rev-vdW-DF2 predicts that the reaction (CH3)2NNH2* → CH3N(CH2)NH2* + H* on Mo(110) with 1.1 toluene per nm² preadsorbed (1.75 nm² surface supercell) (remark: this method missed its lab check on clean surfaces' barriers; any barrier to entering the layer is left out) has a transition-state energy relative to the gas-phase reactant of -1.09 eV.
RPBE//rev-vdW-DF2 gives the reaction AlH3(N(CH3)3)* → AlH3* + N(CH3)3* on Al/Ir-terminated IrAl(110) precovered with 3.9 Al per nm² (A = 1.02 nm²) (remark: the barrier may be far too high, as the path may not begin at the reactant's lowest pose; only an estimate, as no saddle converged) a transition-state energy relative to the gas-phase reactant of -0.65 eV and a change in transition-state energy from the clean surface, with both energies relative to the gas of 1.39 eV.
optB88-vdW//rev-vdW-DF2 predicts that the reaction SiH2Cl2* → SiHCl2* + H* on Si-terminated CoSi2(111) precovered with 2.7 Me-amd per nm² (1.49 nm² cell, Me-amd: N,N'-dimethylacetamidinate) (remark: the same calculation in rev-vdW-DF2 missed its lab check on clean surfaces' barriers; the layer has a lower arrangement that the search missed; any barrier to entering the layer is left out) has a transition-state energy relative to the gas-phase reactant of -0.84 eV.
RPBE//rev-vdW-DF2 predicts that the reaction Hf(CH3O)(MeCp)2(CH3)* → Hf(CH3O)(MeCp)2* + CH3* on Si-terminated HfSi(210) (axes b < c < a) has a transition-state energy relative to the gas-phase reactant of 0.98 eV.
optB88-vdW//rev-vdW-DF2 gives the reaction N2* → 2 N* on Si-terminated NbSi2(10-12) precovered with 5.9 N per nm² (A = 1.53 nm²) (remark: the same calculation in rev-vdW-DF2 missed its lab check on clean surfaces' barriers; the surface itself rearranges; counts from the reactant's rearranged layer) a transition-state energy relative to the gas-phase reactant of 0.53 eV and a change in transition-state energy from the clean surface, with both energies relative to the gas of 0.41 eV.
optB88-vdW//rev-vdW-DF2 predicts that the reaction SiH3N(CH3)2* → SiH2N(CH3)2* + H* on Ni/Si-terminated NiSi(111) precovered with 1.9 Me-amd per nm² (1.54 nm² cell, Me-amd: N,N'-dimethylacetamidinate) (remark: the same calculation in rev-vdW-DF2 missed its lab check on clean surfaces' barriers; the layer rearranges into a higher form than its reference, and a lower one may exist; the search may have missed a lower arrangement of the layer) has a transition-state energy relative to the gas-phase reactant of -0.55 eV.
RPBE//rev-vdW-DF2 predicts that the reaction Al(CH3)2Cl* → Al(CH3)2* + Cl* on Al-terminated γ-TiAl(110) precovered with 17.5 Al per nm² (1.37 nm² cell) has a transition-state energy relative to the gas-phase reactant of -0.12 eV and a change in transition-state energy from the clean surface, with both energies relative to the gas of 0.17 eV.
optB88-vdW//rev-vdW-DF2 gives the reaction Al(N(CH3)2)2(Cp)* → Al(N(CH3)2)(Cp)* + N(CH3)2* on Al/Cu-terminated θ-CuAl2(101) (remark: the same calculation in rev-vdW-DF2 missed its lab check) a transition-state energy relative to the gas-phase reactant of -2.05 eV.
optB88-vdW//rev-vdW-DF2 gives the reaction Ru(chd)(CO)3* → Ru(chd)(CO)2* + CO* on Al-terminated RuAl(100) precovered with 14.9 Al per nm² (1.61 nm² cell, chd: 1,3-cyclohexadiene) (remark: the same calculation in rev-vdW-DF2 missed its lab check on clean surfaces' barriers; the saddle has no imaginary mode on a rigid slab; the layer is metastable) a transition-state energy relative to the gas-phase reactant of -1.08 eV.
RPBE//rev-vdW-DF2 predicts that the reaction Ru(chd)(CO)3* → Ru(CO)3* + chd* on Ru(10-15) precovered with 5.9 NH per nm² (1.69 nm² cell, chd: 1,3-cyclohexadiene) (remark: the layer rearranges into a higher form than its reference, and a lower one may exist; the search may have missed a lower arrangement of the layer; DFT didn't follow the whole path) has a transition-state energy relative to the gas-phase reactant of 1.59 eV.
r2SCAN+rVV10//rev-vdW-DF2 gives the reaction SiH3Cl* → SiH2Cl* + H* on Si-terminated C54-TiSi2(111) precovered with 5.9 I per nm² (1.36 nm² cell) (remark: the same calculation in rev-vdW-DF2 missed its lab check on clean surfaces' barriers; the layer has a lower arrangement that the search missed; the saddle has no imaginary mode on a rigid slab; the surface itself rearranges; the layer rearranges into a higher form than its reference, and a lower one may exist; any barrier to entering the layer is left out) a transition-state energy relative to the gas-phase reactant of 0.16 eV.
r2SCAN+rVV10//rev-vdW-DF2 predicts that the reaction HCOOH* → COOH* + H* on Rh(211) precovered with 1.7 (Cp) per nm² (1.78 nm² cell) (remark: the same calculation in rev-vdW-DF2 missed its lab check on clean surfaces' barriers; the barrier may be too high, as the path starts above the reactants' lowest state; the layer rearranges into a higher form than its reference, and a lower one may exist; the search may have missed a lower arrangement of the layer; any barrier to entering the layer is left out; the saddle is mainly another motion than the bond's breaking; the slab's lower magnetic state isn't used) has a transition-state energy relative to the gas-phase reactant of -0.84 eV.